formula  case  functional  remark  oxygen-17 quadrupolar coupling C_Q [MHz]
In-Ga-Zn oxide (amorphous, 3:2:1 metal atomic ratio)  O atom (bonded to 2 In, 1 Ga and 1 Zn; 3.29 Å from the defect) at an O vacancy (charge 0; the missing O was bonded to 2 In and 2 Ga; nearest metals In at 1.9 Å, Ga at 2.2 Å, In at 2.3 Å, Ga at 2.4 Å and In at 2.9 Å)  HSE06 on r2SCAN geometries  such values missed their lab check; a learned potential made the glass  -3.53
a-InGaZnO4 (low density, 4.75 g/cc)  O atom (bonded to 1 In, 1 Ga and 1 Zn at 1.84 to 2.18 Å), quenched, defect-free, sample ID 5  HSE06 on r2SCAN geometries  such values missed their lab check; a learned potential made the glass  4.73
In-Ga-Zn oxide (amorphous, 1:1:4 metal atomic ratio)  O atom (bonded to 4 Zn; 3.06 Å from the defect) at an O vacancy holding one H (charge +1; as H on metal; the missing O was bonded to 4 Zn; nearest metals Zn at 1.9 Å, Zn at 2.1 Å, Zn at 2.4 Å, Zn at 2.8 Å and Zn at 2.9 Å)  LAK on r2SCAN geometries  such values missed their lab check; a learned potential made the glass  -1.10
amorphous In-Zn oxide (In:Zn = 1:1)  O atom (bonded to 3 In; 3.77 Å from the defect) at an O vacancy (charge 0; the missing O was bonded to 4 In; nearest metals In at 1.7 Å, In at 2.2 Å, In at 2.3 Å, In at 2.6 Å and Zn at 3.1 Å)  LAK on r2SCAN geometries  such values missed their lab check; a learned potential made the glass; includes a lasting rearrangement of the glass  5.06